First-principles data

| compound | case | functional | remark | A_iso(¹¹⁵In) [MHz] | weakest principal hyperfine coupling to the indium-115 nucleus [MHz] | ¹¹⁵In hyperfine coupling tensor principal component (intermediate in magnitude) [MHz] | strongest principal hyperfine coupling to the indium-115 nucleus [MHz] |
|---|---|---|---|---|---|---|---|
| a-InGaZnO4 model prepared by cooling at 3 K/ps | In atom (neighbours O at 2.05, 2.16, 2.18, 2.27 and 2.32 Å; H at 2.02 Å; nearest metal Ga at 3.06 Å; 2.02 Å from the defect) at interstitial H (charge 0; as H on metal; nearest metals In at 2.0 Å, Ga at 2.1 Å, Ga at 2.7 Å, Ga at 2.7 Å and In at 2.8 Å) | LAK on r²SCAN geometries | a learned potential made the glass; the structure isn't a minimum in HSE06; the isotropic part lacks core polarization; this form is never the stable one in HSE06 | -197 | -165 | -210 | -214 |